Simulation summary

We ran DFT (r2SCAN) on Gd3RhAu2In3 (P-62m, No. 189) and found that its EFG asymmetry parameter η at the Gd site is 0.15.